Simulation summary

| Formula | Space group | Method | Minimum optical phonon frequency ω_min at the Γ point (imaginary modes negative) [cm^-1] |
|---|---|---|---|
| AgInBi | F-43m | DFT-PBEsol | 76.88 |